Ir2CuO6 (No. 136), O-site S (site 1 of 2), 1 in 24; SevenNet-0 (machine-learned potential); energy of substitution: 2.22 eV
Rb4CdZnSn2 (C2/m), In substituting for Zn, 1 in 4; r2SCAN+D3(BJ)-ATM (remark: doubtful: it includes the strain energy of another functional's geometry); energy of substitution: -0.06 eV
Pd3Se (No. 63), Se-site Br, 1 in 8; r2SCAN-L (remark: doubtful: it includes the strain energy of another functional's geometry); energy of substitution: 1.11 eV
CaAgRhH6 (No. 216), Rh-site Ir, 1 in 4; r2SCAN meta-GGA; energy of substitution: -0.51 eV
MgCdHg2Se4 (No. 121), Cd-site Cu, 1 in 4; r2SCAN meta-GGA; energy of substitution: 1.72 eV
Sc3ZnAl3Ge2 (No. 157), Ge-site Si, 1 in 6; HSE06 hybrid DFT; energy of substitution: 0.08 eV
Sr3Mg2 (No. 127), Sr-site Ba (4-fold site), 1 in 18; AM05 (remark: doubtful: it includes the strain energy of another functional's geometry); energy of substitution: 0.05 eV
LaBiTe (P4/nmm), I substituting for Te, 1 in 8; PET-OMAD-S (machine-learned potential); energy of substitution: -0.38 eV
Ba3LaTi4O12 (No. 123), Ba-site Cs (site 2 of 3), 1 in 6; DFT (PBEsol); energy of substitution: 3.45 eV
ScMn3Ni8 (No. 156), Ni-site Co (site 1 of 4), 1 in 24; MACE-MPA-0 (machine-learned potential); energy of substitution: 0.18 eV
Sr2TiPtO6 (No. 87), Pt-site Ga, 1 in 4; r2SCAN+D3(BJ); energy of substitution: -3.23 eV
Ag5Al7 (No. 10), Al-site Sn (next to 7 Ag and 5 Al), 1 in 14; r2SCAN+rVV10; energy of substitution: 0.53 eV